gas-phase formation of Cl⁻ and Si(OH)3 from the loosely held adduct SiCl(OH)3⁻
functional: ωB97M-V//ωB97X-D3(BJ)
remark: not checked against measurements; the ion is at best metastable
D(0 K): 1.25 eV

Hf3Cu4Si2 (No. 189), relaxed using the r2SCAN functional
functional: LAK
ballistic-limit conductance per cross-sectional area, current crossing the (0001) plane: 0.279 ×10¹⁵ S/m²
ballistic-limit conductance per cross-sectional area, current crossing the (10-10) plane: 0.270 ×10¹⁵ S/m²
ballistic-limit conductance per cross-sectional area, current crossing the (11-20) plane: 0.266 ×10¹⁵ S/m²
ballistic-limit conductance per cross-sectional area, current crossing the (10-11) plane: 0.291 ×10¹⁵ S/m²

SiMe3(NHSiMe3) adsorbed on amorphous Si3N4 with 4.3 NH2 and 4.3 NH per nm², undissociated, 0.86 molecules/nm²
functional: rev-vdW-DF2//r²SCAN+rVV10
remark: not checked against measurements; one small patch, and a learned potential made the glass; the surface is metastable, as it has a lower form
adsorption energy E_ads (negative = exothermic): -0.69 eV

model native oxide of Cu: Cu2O(100), bridging OH coverage 5.6 per nm², reaction O-H* + HfCl4 → O-HfCl3* + HCl at a full inhibitor layer of acetic acid (bound by AcOH + OH* → C2H3O2* + H2O; 5.6 per nm²), less one molecule per cell,, 1.43 nm² supercell, gas pressure 10 Pa
functional: transition-state theory on rev-vdW-DF2//r²SCAN+rVV10
remark: not checked against measurements; an unconfirmed saddle; with estimated vibrations
kB T² d ln k/dT for the reaction from the adsorbed state at 250 °C: 1.30 eV
log10 of the rate constant from the adsorbed state in s⁻¹ at 250 °C: 0.6
log10 of the probability of reaction per gas-surface collision at 250 °C: -3.5

AlAs (F-43m), Frank partial of vacancy type, Burgers vector 1/3⟨111⟩, line along ⟨110⟩, fault plane (111), lowest core structure found, dipole array with cores 17 Å apart
functional: DFT (r2SCAN)
remark: not checked against measurements
smallest Al-As bond distance at the Al core: 2.40 Å
d_max(Al–As) at the Al core: 2.58 Å
minimum Al-Al bond length at the Al core: 2.57 Å
longest Al–Al bond length in the Al dislocation core: 2.60 Å

gaseous NBr, name: nitrogen monobromide
functional: ωB97M-V without VV10//ωB97X-D3(BJ)
remark: not checked against measurements
electronic contribution to the mean static polarizability: 4.43 Å^3

Ti-substituted Pca2₁ Hf0.5Zr0.5O2, 6.25% of cation sites, uniform switching through the tetragonal structure, (111) film, ε_biax = +3%, one quasirandom Hf15Zr15Ti2O64 cell
functional: r²SCAN+rVV10
V‡ per cation site: 34.15 Å^3
calculated band gap (at the transition state): 3.51 eV

non-crystalline In-Ga oxide of metal composition In:Ga = 1:2, Ga atom (neighbours O at 1.83, 1.90, 2.01, 2.03 and 2.07 Å; nearest metal Ga at 2.98 Å; 2.09 Å from the defect) at an O vacancy (charge +1; the missing O was bonded to 1 In and 3 Ga; nearest metals Ga at 2.1 Å, In at 2.1 Å, Ga at 2.2 Å, Ga at 2.4 Å and Ga at 3.2 Å)
functional: DFT (r2SCAN)
remark: not checked against measurements; a learned potential made the glass; it may ionize in a larger cell; this method's Ga and In couplings were 30 to 70% too small in two measured radicals; the isotropic part lacks core polarization; this form is never the stable one in HSE06
isotropic hyperfine parameter for ⁶⁹Ga: 149 MHz
⁶⁹Ga principal hyperfine coupling (smallest in magnitude): 144 MHz
principal value of A(⁶⁹Ga) with the second-largest magnitude: 145 MHz
largest-magnitude ⁶⁹Ga A-tensor principal component: 159 MHz

MoN (Pnma), dissolved W, rich limits set by the pure elements or spontaneous vacancies, ignoring other compounds
functional: RPBE on r²SCAN geometries
remark: not checked against measurements; the perfect host can distort, which makes this less sure; this route is in doubt
activation energy for interstitial diffusion at equilibrium under Mo-rich conditions, referenced to the most stable site: 10.22 eV
activation energy for interstitial diffusion at equilibrium under N-rich conditions, referenced to the most stable site: 10.66 eV

Nb5/Ru(0001), unreacted on the surface
functional: RPBE
remark: the same calculation in r2SCAN+rVV10 missed its lab check
energy of the heaped or upright form less the flat-lying form: 1.37 eV

non-crystalline In-Zn oxide of metal composition In:Zn = 1:2, metal with a share of the trapped electrons at an O vacancy holding one H (charge -1; with two electrons trapped on metals)
functional: HSE06 ΔSCF on r²SCAN geometries
remark: not checked against measurements; a learned potential made the glass; most sites may ionize in a larger cell; most sites are probably less stable than at charge +1
In 3d XPS BE shift variability between sites where the probed atom is In (1 SD, n = 7): 0.24 eV

isolated Zr atom on free-standing monolayer 1H-MoS2 with one Nb-for-Mo substitution
functional: rev-vdW-DF2 on r²SCAN+rVV10 geometries
remark: not checked against measurements; assumes that the spin changes freely
energy barrier for passing through the monolayer from the landing site: 3.25 eV